DFT results

With DFT-HSE06, we obtain for L12 GaFe3 a density of states within about 0.4 eV of the Fermi level of 0.383 states/eV per atom, a spin polarisation near the Fermi level of -43.15 % and a largest spin moment on one atom of 2.828 μB. In the lab, GaFe3 (Fm-3m) shows an ordered moment of 1.5 μB (for Fe, 298 K, site A). Calculations on a neutral Si vacancy (4-fold site) in SnGe2Si3N8 in Imm2 (28-atom cell) with DFT-r2SCAN (remark: doubtful: the cell, or its vacuum, may be too small for this result) yield a mean outward shift of the defect site's first shell of neighbours of 0.418 Å and a largest shift of a host atom of 0.506 Å. With r2SCAN+rVV10+SOC, we obtain for CrAg2Br6 in R-3, no. 148 a magnetic moment of 0.23 μB/atom. Calculations on V substituting for Al in Ti2AlC MAX phase in P63/mmc (1 in 8) with optB88-vdW (remark: doubtful: it includes the strain energy of another functional's geometry) yield a substitution energy of 2.05 eV.